Computed values

Task: estimate the PBEsol result for a neutral Ge-on-Co antisite in CaCoCuGe2 [I-4m2] (25-atom cell) (remark: doubtful).
Answer: total spin magnetic moment of the cell 1.55 Bohr magnetons

Q: What does r2SCAN+rVV10 give for an Al_Ge center in wurtzite-derived MnGeN2 (1/8 substitution) (remark: doubtful)?
A: The total spin magnetic moment of the cell is 0.007 Bohr magnetons and the maximum spin magnetic moment on a single atom is 3.974 Bohr magnetons.

Q: What does HSE12s give for a V_Cl^{0} center (6-fold site) in tetragonal RbCuCl3 [No. 139] (periodic cell with 40 atoms)?
A: The total spin magnetic moment of the cell is 1 Bohr magnetons and the maximum spin magnetic moment on a single atom is 0.787 Bohr magnetons.

Q: What does r2SCAN give for a Ta_Ge center in orthorhombic MgGeN2 [No. 33] (1/8 substitution)?
A: The total spin magnetic moment of the cell is 0.925 Bohr magnetons and the maximum spin magnetic moment on a single atom is 0.533 Bohr magnetons.

Task: estimate the vdW-DF result for a W_Lu center in zircon-type LuVO4 [No. 141] (1/6 substitution).
Answer: total spin magnetic moment of the cell 2.934 Bohr magnetons and maximum spin magnetic moment on a single atom 1.215 Bohr magnetons

Q: What does r2SCAN give for Cd substituting for Cu in Rb2CuTaSe4 [P-1] (1 in 4)?
A: The total spin magnetic moment of the cell is 1 Bohr magnetons and the maximum spin magnetic moment on a single atom is 0.237 Bohr magnetons.

Q: What does r2SCAN give for a Rh_Si center in orthorhombic MgCu2SiSe4 [No. 31] (1/4 substitution)?
A: The total spin magnetic moment of the cell is 1 Bohr magnetons and the maximum spin magnetic moment on a single atom is 0.469 Bohr magnetons.

Task: estimate the HSE06 result for O substituting for F (next to 2 Ni and 1 Zn) in SrNi2ZnF8 [Cmmm] (1 in 32).
Answer: total spin magnetic moment of the cell 17 Bohr magnetons and maximum spin magnetic moment on a single atom 1.818 Bohr magnetons

Q: What does r2SCAN give for a neutral Hg vacancy in HgRhF6 [R-3] (32-atom cell)?
A: The total spin magnetic moment of the cell is 6 Bohr magnetons and the maximum spin magnetic moment on a single atom is 0.913 Bohr magnetons.

Q: What does BEEF-vdW give for Cu substituting for Al (site 2 of 2) in SrAl4O7 [C2/c] (1 in 16)?
A: The total spin magnetic moment of the cell is 2 Bohr magnetons and the maximum spin magnetic moment on a single atom is 0.884 Bohr magnetons.

Q: What does mTASK give for Ta substituting for Cd in zinc-blende CdTe [F-43m] (1 in 16) (remark: doubtful: the moment doesn't fit the electron count, so bands are partly filled on this k-mesh)?
A: The total spin magnetic moment of the cell is 1.252 Bohr magnetons and the maximum spin magnetic moment on a single atom is 1.010 Bohr magnetons.

Q: What does HLE17 give for a Sn_P center (site 1 of 2) in alpha-P3N5 [No. 15] (1/12 substitution)?
A: The total spin magnetic moment of the cell is 0.998 Bohr magnetons and the maximum spin magnetic moment on a single atom is 0.262 Bohr magnetons.

Task: estimate the r2SCAN result for a Ti_La center in monoclinic K3LaF6 [No. 12] (1/4 substitution).
Answer: total spin magnetic moment of the cell 1 Bohr magnetons and maximum spin magnetic moment on a single atom 0.767 Bohr magnetons

Task: estimate the SOGGA result for a Vac_Te^{0} center (site 3 of 4) in hexagonal Mo3VTe8 [No. 187] (periodic cell with 36 atoms) (remark: doubtful: the moment doesn't fit the electron count, so bands are partly filled on this k-mesh).
Answer: total spin magnetic moment of the cell 4.628 Bohr magnetons and maximum spin magnetic moment on a single atom 0.914 Bohr magnetons

Task: estimate the PBEsol result for a V_Ba^{0} center (9-fold site) in trigonal Ba3Mg2Cu2Sb4 [No. 164] (periodic cell with 44 atoms) (remark: doubtful).
Answer: total spin magnetic moment of the cell 0.489 Bohr magnetons and maximum spin magnetic moment on a single atom 0.034 Bohr magnetons

Q: What does WC give for a neutral Cs vacancy in Cs2NiCl5 [I4mm] (32-atom cell)?
A: The total spin magnetic moment of the cell is 3 Bohr magnetons and the maximum spin magnetic moment on a single atom is 0.590 Bohr magnetons.

Task: estimate the r2SCAN+D3(BJ) result for a C_N center in tetragonal ordered ZnGe0.5Si0.5N2 [No. 121] (1/16 substitution) (remark: doubtful).
Answer: total spin magnetic moment of the cell 1 Bohr magnetons and maximum spin magnetic moment on a single atom 0.387 Bohr magnetons

Q: What does AM05 give for a V_N^{0} center in monoclinic ordered Sc1.5Al1.5NO3 [No. 12] (periodic cell with 28 atoms) (remark: doubtful: the moment doesn't fit the electron count, so bands are partly filled on this k-mesh)?
A: The total spin magnetic moment of the cell is 0.564 Bohr magnetons and the maximum spin magnetic moment on a single atom is 0.094 Bohr magnetons.

Task: estimate the SCAN+rVV10 result for a Ta_Cm center in cubic CmO2 [No. 225] (1/8 substitution).
Answer: total spin magnetic moment of the cell 43 Bohr magnetons and maximum spin magnetic moment on a single atom 6.391 Bohr magnetons

Task: estimate the optPBE-vdW result for a Sn_Te center in zincblende MgTe (1/27 substitution).
Answer: total spin magnetic moment of the cell 1.998 Bohr magnetons and maximum spin magnetic moment on a single atom 0.556 Bohr magnetons

Task: estimate the PBEsol result for a Sb_Si center in tetragonal CaSiN2 [No. 122] (1/16 substitution).
Answer: total spin magnetic moment of the cell 1 Bohr magnetons and maximum spin magnetic moment on a single atom 0.112 Bohr magnetons

Task: estimate the HISS result for a Gd_Y center in tetragonal YCu2O4 [No. 88] (1/4 substitution).
Answer: total spin magnetic moment of the cell 11 Bohr magnetons and maximum spin magnetic moment on a single atom 6.955 Bohr magnetons

Q: What does r2SCAN give for a V_N^{0} center (site 1 of 2) in β-Si3N4 (periodic cell with 28 atoms)?
A: The total spin magnetic moment of the cell is 0.999 Bohr magnetons and the maximum spin magnetic moment on a single atom is 0.111 Bohr magnetons.

Q: What does PBEsol give for Sn substituting for Bi in In2PBi [I-42d] (1 in 8) (remark: doubtful)?
A: The total spin magnetic moment of the cell is 0.416 Bohr magnetons and the maximum spin magnetic moment on a single atom is 0.053 Bohr magnetons.